First-principles data

At the DFT-LDA level, the (100) face of D0a TaNi₃ (t_film = 8.5 Å) shows a WF of 5.1 eV.